{"compound": "AlWV2", "space_group": "Ama2, no. 40", "method": "r²SCAN", "relative change in magnetic moment per unit volumetric strain, (dM/M)/(dV/V)": 3.16, "bulk modulus −V(∂P/∂V) [GPa]": 196}
{"compound": "CaMnRuAs2", "space_group": "I-4m2", "method": "r²SCAN", "ΔEf [eV atom⁻¹]": -0.7}
{"compound": "WTl3F6", "space_group": "C2/m, no. 12", "method": "r2SCAN+U", "calculated min. direct gap [eV]": 1.76, "calculated energy gap including spin-orbit interaction [eV]": 1.51}
{"compound": "ULaRbS4", "space_group": "Imma, no. 74", "method": "r2SCAN+rVV10", "m*h,a [m_0]": 1.4}
{"compound": "Ca4PtAu2", "space_group": "R-3m", "method": "r²SCAN", "3d-projected local density of states at the Fermi level per eV per calcium atom": 0.58, "5d-projected local density of states at the Fermi level per eV per platinum atom": 0.067, "5d-projected local density of states at the Fermi level per eV per gold atom": 0.029}
{"compound": "SnMgK2Se4", "space_group": "I-42m, no. 121", "method": "r2SCAN+rVV10", "ab-plane effective electron mass [m_0]": 0.57, "effective electron mass in the c direction [m_0]": 0.32}
{"compound": "LaRhGeO", "space_group": "P4/nmm", "method": "r²SCAN", "shear modulus μ [GPa]": 45.3, "elastic modulus (E) [GPa]": 117, "Poisson's ratio (μ)": 0.29, "density [g/cm^3]": 7.41, "bulk modulus −V(∂P/∂V) [GPa]": 88.6, "elastic anisotropy (universal index)": 0.84}
{"compound": "AuCuSi2", "space_group": "P2/m, no. 10", "method": "r²SCAN", "450 nm reflectance [%]": 49, "550 nm reflectance [%]": 44, "633 nm reflectance [%]": 44, "650 nm reflectance [%]": 44}